Pd2CuSn (P4/mmm), at 2 GPa; HSE06; lowest optical phonon frequency at Γ (imaginary shown as negative): 105.7 cm^-1
monoclinic C2H6Hg (P21/c, no. 14); PET-MAD-S 1.6+D3(BJ) (machine-learned potential); atomic volume: 10.6 Å³/atom
tetragonal Ba3Sc2Cr2As2O5 (I4/mmm, no. 139), -2% equibiaxial strain in (100); r2SCAN; lattice constant c: 28.38 Å; theoretical density: 5.627 g/cm3; avg. NN distance r_NN: 2.336 Å; shortest As–neighbor distance in the first coordination shell: 2.517 Å; longest As bond length in the first coordination shell: 2.555 Å; out-of-plane strain normal to (100): 1.951 %
monoclinic Pd2PtC2 (C2, no. 5); PET-OMat-S (machine-learned potential) (remark: without LO-TO splitting); maximum zone-center phonon frequency (no LO-TO splitting): 635 cm^-1
TaPd (P4/nmm); PBEsol; incompressibility: 228 GPa
tetragonal Pt4Zn3Al (I4/mmm, no. 139); HSEsol; elastic stiffness constant C33: 278.7 GPa; elastic stiffness constant C44: 88.38 GPa; Hill-averaged Poisson ratio: 0.316; polycrystalline longitudinal elastic wave velocity v_l: 4.662 km s⁻¹; polycrystalline transverse sound velocity: 2.418 km s⁻¹; Θ_D (elastic): 335.1 K
trigonal MgCd3Zn2Te6 (P3m1, no. 156); r2SCAN; elastic stiffness constant C33: 81.16 GPa; elastic stiffness constant C44: 13.17 GPa; Hill-averaged Poisson ratio: 0.331; polycrystalline longitudinal elastic wave velocity v_l: 3.447 km s⁻¹; polycrystalline transverse sound velocity: 1.732 km s⁻¹; Θ_D (elastic): 181.1 K
cubic Co2AlSi (Fm-3m, no. 225), magnetic ordering: ferromagnetic; r2SCAN; elastic stiffness constant C44: 145.6 GPa; largest on-site spin moment: 0.735 Bohr magnetons; Hill-averaged Poisson ratio: 0.265; polycrystalline longitudinal elastic wave velocity v_l: 7.602 km s⁻¹; polycrystalline transverse sound velocity: 4.296 km s⁻¹; Θ_D (elastic): 643.5 K
tetragonal U4Ir4TlIn (P4/m, no. 83), +2.25% equibiaxial strain in (001); r2SCAN (remark: doubtful); atomic volume: 21.7 Å³/atom
cubic tungsten trioxide, pressurized to 10 GPa; LDA; computed bandgap energy: 0.60 eV [experiment: WO3 (P21/c) at ambient pressure: band gap 2.62 eV]
rhombohedral LiIBr2 (R-3m, no. 166); PBEsol (remark: doubtful); ε_s: 12.3
In5Sn2 (C2/m), +0.5% uniaxial strain along [100]; PBEsol; atomic volume: 25.7 Å³/atom